Computed values

When FePSe (P21/c, no. 14) is calculated with PBEsol (remark: doubtful: the gap is so narrow that the bands may be inverted), the m_h* (harmonic average over directions) is 0.934 m0.

When Si3C4 (C2/m) (+3% shear strain between [100] and [010]) is calculated with PBEsol, the m_h* (harmonic average over directions) is 0.463 m0, the E(ε) − E(0) is 5.521 meV per atom and the shear stress component is 5.894 GPa.

When AlSiO3 (P-31m, no. 162) is calculated with PBEsol, the m_h* (harmonic average over directions) is 0.815 m0, the Hill shear modulus is 89.02 GPa, the VRH Young's modulus is 224.5 GPa, the single-crystal elastic constant C11 is 358.0 GPa and the single-crystal elastic constant C12 is 95.83 GPa.

When ordered AlP0.625As0.375 (Amm2, no. 38) (on the lattice of Al8P5Sb3) is calculated with LDA, the m_h* (harmonic average over directions) is 0.287 m0.